DFT results

With GAM, we obtain for tetragonal Be2 S1 Te1 in I-42d (+3.6% biaxial strain in the (001) plane, other dimensions held) an energy relative to the unstrained cell of 21.26 meV/atom and a mean in-plane stress, positive in tension of 4.827 GPa.
Calculations on tetragonal Cd1 Mg1 S4 Zn2 in I-42m (-1.5% uniaxial strain along [110]) with GGA-PBEsol yield an energy relative to the unstrained cell of 1.089 meV/atom and a uniaxial stress, positive in tension of -1.096 GPa.
Calculations on orthorhombic cobalt phosphosulfide in Pmn21 (+2% uniaxial strain along [100]) with MS-PBEl yield an energy relative to the unstrained cell of 4.049 meV/atom and a uniaxial stress, positive in tension of 5.093 GPa.
With r²SCAN, we obtain for rhombohedral As6 In7 P1 in R3m (+2% uniaxial strain along [11-20]) an energy relative to the unstrained cell of 2.695 meV/atom and a uniaxial stress, positive in tension of 1.523 GPa.
Calculations on CrB-type YGe (-2.4% uniaxial strain along [100]) with MS-B86bl (remark: doubtful) yield an energy relative to the unstrained cell of 4.772 meV/atom.
Calculations on monoclinic Cu4 Ge1 S6 Sn1 in Cm (+3% biaxial strain in the (100) plane, other dimensions held) with r²SCAN yield an energy relative to the unstrained cell of 18.58 meV/atom and a mean in-plane stress, positive in tension of 4.818 GPa.
Calculations on anatase (titania) (+4.5% shear strain between [001] and [100]) with GGA-PBEsol yield an energy relative to the unstrained cell of 3.354 meV/atom and a shear stress of 2.111 GPa.
Calculations on AlBN2 in Pmn21 (-1% biaxial strain in the (001) plane) with GGA-PBEsol yield an energy relative to the unstrained cell of 3.163 meV/atom and a mean in-plane stress, positive in tension of -6.223 GPa.